r2SCAN predicts that Hf2ZrRhAu2Al3 (Amm2, #38) has a 5d-projected electron count per Hf site in the occupied bands of 3.0, a normalized first moment of the occupied Hf 5d projected density of states about E_F of -2.38 eV, a 4d-projected electron count per Zr site in the occupied bands of 3.0, a normalized first moment of the occupied Zr 4d projected density of states about E_F of -2.13 eV, a 4d-projected electron count per Rh site in the occupied bands of 8.4 and a normalized first moment of the occupied Rh 4d projected density of states about E_F of -3.12 eV.